manganese disulphide [Pmn21] | r2SCAN+rVV10 | m_dh*: 1.0 mₑ | N_V (300 K): 2.7e+19 cm⁻³ | ΔE to next VB (same spin): 0.00 eV
Sc8P3Te4Se [R-3m] | r2SCAN | electronic DOS at the Fermi energy: 0.42 per eV per atom
C14H20CoN8O8 [P-1] | r2SCAN+rVV10 shifted to the HSE06 gap | n_∞: 1.74 | high-frequency dielectric constant ε_∞: 3.04 | RI at 589 nm: 1.79 | optical birefringence (λ → ∞): 0.412 | birefringence value (Δn) at λ = 589 nm: 0.473 | photon energy at which the direct absorption coefficient reaches 1 μm⁻¹: 2.59 eV
CuInCl4 [I-4] | r2SCAN+rVV10 | mean atoms-in-molecules (AIM) basin volume for Cu: 14.6 Å³ | mean atoms-in-molecules (AIM) basin volume for In: 17.2 Å³ | mean atoms-in-molecules (AIM) basin volume for Cl: 29.7 Å³